DFT results

Q: What does PET-OMat-S (machine-learned potential) give for indium incorporated on the germanium sublattice (site 2 of 3) in monoclinic Ge<sub>5</sub>Te<sub>6</sub> in C2/m, monoclinic (site fraction 1/15) (remark: doubtful: it includes the strain energy of another functional's geometry)?
A: The substitutional energy is -0.51 eV.

Q: What does HISS+SOC give for the (001) surface of YAgS2 in C2/m (12.2 Å film)?
A: The computed E<sub>g</sub> is 2.14 eV.

Task: estimate the HSEsol result for the (010) surface of CN in Pnnm (15.8 Å film) (remark: doubtful).
Answer: work function 4.31 eV

Q: What does GGA-PBEsol give for indium incorporated on the nickel sublattice in awaruite (Ni<sub>3</sub>Fe) (site fraction 1/24) (remark: doubtful)?
A: The net spin magnetic moment per cell is 36.47 μ_B.

Task: estimate the r2SCAN+SOC result for tin incorporated on the indium sublattice in trigonal La<sub>3</sub>RhAg<sub>2</sub>In<sub>3</sub> in P31m, trigonal (site fraction 1/9).
Answer: substitutional energy -0.36 eV

Task: estimate the HSE result for a (101)-oriented tetragonal InGaTe<sub>2</sub> surface in I4/mcm, tetragonal (thickness t = 10.4 Å).
Answer: computed E<sub>g</sub> 0.26 eV

Task: estimate the LDA result for a (11-20)-oriented trigonal Ni<sub>2</sub>AuInSb surface in P3m1, trigonal (thickness t = 4.2 Å).
Answer: computed E<sub>g</sub> 0.00 eV

Task: estimate the HSE result for zinc incorporated on the sodium sublattice (site 2 of 2) in rhombohedral KNa<sub>2</sub>BiBr<sub>6</sub> in R3, rhombohedral (site fraction 1/6).
Answer: lattice parameter a 7.605 Å, cell parameter along the c axis 20.75 Å, average bond length at the dopant site (6 nearest neighbors) 3.039 Å and per-atom volume change ΔV/V<sub>0</sub> -0.160 %

Q: What does r²SCAN give for magnesium incorporated on the copper sublattice (site 1 of 2) in enargite-type Cu<sub>3</sub>SbS<sub>4</sub> (site fraction 1/12)?
A: The lattice parameter a is 7.640 Å, the b-axis lattice constant is 6.578 Å, the cell parameter along the c axis is 6.306 Å, the average bond length at the dopant site (4 nearest neighbors) is 2.453 Å and the per-atom volume change ΔV/V<sub>0</sub> is 2.349 %.

Task: estimate the SevenNet-0 (machine-learned potential) result for tetragonal CaIrAlGa<sub>5</sub> in P4mm, tetragonal.
Answer: Hill shear modulus 11.05 GPa, VRH Young's modulus 31.51 GPa, highest phonon frequency at q = 0 for the cell used in the calculation 321.7 cm⁻¹, energy of mixing ΔE<sub>mix</sub> (reference states: CaIrGa<sub>6</sub> and CaIrAl<sub>6</sub>, both in space group P4/mmm) 29.87 meV per atom, Poisson's ratio (Hill) 0.426 and aggregate compressional wave velocity V<sub>P</sub> 3.626 km/s

Task: estimate the HSE result for NaLiZnTe2 in P3m1.
Answer: computed E<sub>g</sub> 1.77 eV

Task: estimate the HSE result for a (110)-oriented film of Ti<sub>2</sub>NbRu<sub>3</sub> (~9 Å thick ({110} of the parent cubic lattice), outermost Ru replaced by Co).
Answer: N(E) within ~0.2 eV of E<sub>F</sub> 0.442 states/eV per atom

Q: What does r²SCAN give for HfZrPt2AlBi in I-4?
A: The electron band mass is 0.69 m₀.

Q: What does GGA-PBEsol give for SrCaNCl in R3m?
A: The frequency of the lowest Γ-point optical mode (negative values denote imaginary frequencies) is 114.9 cm⁻¹.

Task: estimate the LDA result for the (110) surface of CoCu2 in P2/m (8.5 Å film).
Answer: computed E<sub>g</sub> 0.00 eV

As measured, CdSe (wurtzite, P63mc) has an ionisation energy of 6.5 eV.
Task: estimate the MGGAC result for the (101) surface of tetragonal CdSe (cadmium selenide) in P4<sub>2</sub>/mnm, tetragonal (thickness t = 11.2 Å).
Answer: E<sub>vac</sub> − E<sub>VBM</sub> 6.35 eV

Q: What does HSE give for a (10-10)-oriented hexagonal Sc<sub>3</sub>Pd<sub>2</sub>Zn<sub>3</sub> surface in P-62m, hexagonal (thickness t = 17.9 Å)?
A: The computed E<sub>g</sub> is 0.00 eV.

Task: estimate the GGA-PBEsol result for a (10-10)-oriented film of Cs<sub>2</sub>LaAgI<sub>6</sub> (approximately 7 Å thick).
Answer: computed minimum direct band gap 2.784 eV

Q: What does TM give for cubic Zr<sub>4</sub>CuSe<sub>4</sub>S<sub>4</sub> in F-43m, cubic?
A: The N(E) within ~0.4 eV of E<sub>F</sub> is 0.315 states/eV per atom.

Q: What does GGA-PBEsol give for Se substituting for Te (5-fold site) in a sheet of InSbTe2 (1 in 16)?
A: The lattice parameter a is 4.412 Å, the b-axis lattice constant is 4.414 Å, the thickness t measured between outermost atomic centres is 9.282 Å, the average bond length at the dopant site (5 nearest neighbors) is 2.950 Å and the relative change in area per atom is -0.480 %.

Task: estimate the GGA-PBEsol result for the neutral rhodium vacancy in hexagonal CaRh<sub>3</sub>Sn<sub>2</sub> in P6mm, hexagonal (36-atom simulation cell).
Answer: N(E) within ~0.4 eV of E<sub>F</sub> 0.516 states/eV per atom

Q: What does r²SCAN give for a (010)-oriented orthorhombic HfNiP surface in Pnma, orthorhombic (thickness t = 3.7 Å)?
A: The surface energy is 2.15 J m⁻².

Q: What does r2SCAN+rVV10 give for a (100)-oriented tetragonal Mn<sub>2</sub>ZrGe<sub>2</sub> surface in I4/mmm, tetragonal (thickness t = 5.6 Å)?
A: The work function is 4.55 eV.

Q: What does GGA-PBEsol give for the (11-20) surface of Mg2Ag3In in P-3m1 (4.7 Å film) (remark: doubtful)?
A: The N(E) within ~0.2 eV of E<sub>F</sub> is 0.351 states/eV per atom.